Computed values

When Al substituting for Cu at the (112)[1-10] symmetric tilt grain boundary in θ-CuAl2 (1.21 solute atoms per nm²) is calculated with DFT-PBEsol (remark: not checked against measurements; may include another fault beside the boundary; a lower structure may exist), the segregation energy at the most favourable site relative to the corresponding bulk CuAl2 site, negative if bound is -0.20 eV.